First-principles data

Al3 Fe4 Ta1 (space group P4/mmm, tetragonal), (110) slab, t_film = 4.1 Å by DFT-HSE06 (remark: doubtful: it includes the strain energy of another functional's geometry) => surface energy per unit area 1.3 J/m^2
I1 O2 Pb1 Sb1 (space group P2₁/m, monoclinic), (110) slab, t_film = 11.0 Å by DFT-HSE06 (remark: doubtful: it includes the strain energy of another functional's geometry) => surface energy per unit area 0.2 J/m^2
Ga5 Mg1 (space group C2/m, monoclinic), (110) slab, t_film = 11.0 Å by DFT-r2SCAN (remark: doubtful: it includes the strain energy of another functional's geometry) => surface energy per unit area 0.6 J/m^2
Ga2 Ge4 La3 (space group C2/m, monoclinic), (010) slab, t_film = 8.5 Å by DFT-PBEsol => surface energy per unit area 0.9 J/m^2
AgZnInSe3 (space group Cm), (010) surface, 4.1 Å film by BEEF-vdW (remark: doubtful: it includes the strain energy of another functional's geometry) => surface energy per unit area 0.3 J/m^2
Co1 Mn3 Si2 V2 (space group R3m, rhombohedral), (112̄0) slab, t_film = 9.9 Å by r2SCAN+rVV10 (remark: doubtful: it includes the strain energy of another functional's geometry) => surface energy per unit area 2.8 J/m^2
Ga2 N1 P1 (space group Pmc2₁, orthorhombic), (110) slab, t_film = 6.1 Å by DFT-PBEsol => surface energy per unit area 0.7 J/m^2
Au1 Cu2 Zn1 (space group Pmm2, orthorhombic), (110) slab, t_film = 10.8 Å by DFT-r2SCAN => surface energy per unit area 1.2 J/m^2
Pb4 Se1 Sn1 Te4 (space group I4mm, tetragonal), (110) slab, t_film = 6.4 Å by DFT-PBEsol => surface energy per unit area 0.2 J/m^2
As2 B1 Ga2 Sb1 (space group Imm2, orthorhombic), (100) slab, t_film = 7.8 Å by DFT (LDA) (remark: doubtful: it includes the strain energy of another functional's geometry) => surface energy per unit area 0.9 J/m^2
Cu1 Rh4 Sc3 (space group R3̄m, rhombohedral), (101̄0) slab, t_film = 3.8 Å by HSE12 (remark: doubtful: it includes the strain energy of another functional's geometry) => surface energy per unit area 2.0 J/m^2
P1 Sc1 Sr1 (space group P4/nmm, tetragonal), (100) slab, t_film = 16.6 Å by PET-OMAD-S (machine-learned potential) => surface energy per unit area 0.7 J/m^2
Cu2 O1 (space group Cmcm, orthorhombic), (100) slab, t_film = 3.7 Å by DFT-r2SCAN => surface energy per unit area 0.7 J/m^2
Ag1 Cs1 S3 (space group C2/c, monoclinic), (110) slab, t_film = 10.3 Å by DFT-PBEsol (remark: doubtful: a label or description may not fit the structure that was computed) => surface energy per unit area 0.2 J/m^2
Ag4 Al3 (space group Immm, orthorhombic), (100) slab, t_film = 7.6 Å by r2SCAN+SOC (remark: doubtful: it includes the strain energy of another functional's geometry) => surface energy per unit area 1.0 J/m^2
Au1 Nb5 Pd4 (space group P4/mmm, tetragonal), (110) slab, t_film = 7.9 Å by r2SCAN+D3(BJ) (remark: doubtful: it includes the strain energy of another functional's geometry) => surface energy per unit area 2.7 J/m^2
Ge1 S5 Sc5 (space group C2/m, monoclinic), (010) slab, t_film = 7.8 Å by PET-OMat-S (machine-learned potential) => surface energy per unit area 0.6 J/m^2
Ba2 Cu2 Se5 Th1 (space group C2/m, monoclinic), (010) slab, t_film = 4.2 Å by r2SCAN+D3(BJ)-ATM => surface energy per unit area 0.6 J/m^2
In1 La1 Mg1 Sr1 (space group P4mm, tetragonal), (110) slab, t_film = 13.9 Å by r2SCAN+SOC (remark: doubtful: it includes the strain energy of another functional's geometry) => surface energy per unit area 0.7 J/m^2
Co1 Ni2 (space group Immm, orthorhombic), (001) slab, t_film = 3.7 Å by MEAM (force field) => surface energy per unit area 2.1 J/m^2
Se5 Te1 Zn6 (space group P31m, trigonal), (101̄0) slab, t_film = 18.1 Å by DFT (LDA) (remark: doubtful: it includes the strain energy of another functional's geometry) => surface energy per unit area 0.4 J/m^2
PdAuAg (space group C2), (100) surface, 9.2 Å film by DFT-PBEsol => surface energy per unit area 1.3 J/m^2
Br2 Cs1 (space group I4/mmm, tetragonal), (110) slab, t_film = 13.8 Å by DFT-PBEsol => surface energy per unit area 0.1 J/m^2
TiVGe (space group Pnma), (001) surface, 16.0 Å film by OFR2 (remark: doubtful: it includes the strain energy of another functional's geometry) => surface energy per unit area 2.5 J/m^2